DFT (PBEsol) gives an α-In2Se3-type monolayer of GaInS2Se with S-Ga-Se-In-S stacking from the bottom (the polar form is the one with its fourfold metal below, in a form with sixfold metals and the middle anion centred (AbCaB), on its own relaxed lattice) (remark: not checked against measurements) an energy relative to the polar form of 205.79 meV per 5-atom cell.